Simulation summary

At the HSE06 level, a vanadium substitutional on Sn in monoclinic Cu6 S8 Se4 Sn3 Zn3 (Cm) (Wyckoff position 2a (0.67, 0, 0.84)) shows a (0/-1) defect level above the top of the valence band of 0.19 eV and a (0/-1) defect level below the bottom of the conduction band of 0.73 eV.